First-principles data

Q: What does r²SCAN+rVV10 give for Y5PTe5 [C2/m]?
A: The N(EF) including spin-orbit coupling is 0.35 per eV per atom.

Task: estimate the r²SCAN result for ZrRhIrIn [F-43m].
Answer: N(EF) including spin-orbit coupling 0.69 per eV per atom

Q: What does r²SCAN give for Mg₃AgAu₁₂ [P4/mmm]?
A: The N(EF) including spin-orbit coupling is 0.30 per eV per atom.

Task: estimate the r²SCAN result for HfZrC [C2/m].
Answer: N(EF) including spin-orbit coupling 0.62 per eV per atom and E_coh (SOC) 7.12 eV atom⁻¹

Task: estimate the r²SCAN result for LaAu₅In [I-4m2].
Answer: N(EF) including spin-orbit coupling 0.45 per eV per atom

Q: What does r²SCAN+rVV10 give for CaLa₃Bi₂ [P-4m2]?
A: The N(EF) including spin-orbit coupling is 0.54 per eV per atom.

Q: What does r²SCAN give for Mg₃Pt₁₂In [P4/mmm]?
A: The N(EF) including spin-orbit coupling is 0.92 per eV per atom.

Task: estimate the r²SCAN result for Y4ZrIr5 [P4/mmm].
Answer: N(EF) including spin-orbit coupling 0.40 per eV per atom and E_coh (SOC) 6.24 eV atom⁻¹

Task: estimate the r²SCAN result for La3PtAg2 [Cmmm].
Answer: N(EF) including spin-orbit coupling 0.85 per eV per atom

Q: What does r²SCAN give for W₂CoNi₆ [C2/m]?
A: The N(EF) including spin-orbit coupling is 0.77 per eV per atom and the E_coh (SOC) is 5.21 eV atom⁻¹.

Q: What does r²SCAN give for Sc₃AsTe₂ [C2/c]?
A: The N(EF) including spin-orbit coupling is 0.59 per eV per atom.

Task: estimate the r²SCAN result for PdSbAs₂ [C2/m].
Answer: N(EF) including spin-orbit coupling 0.34 per eV per atom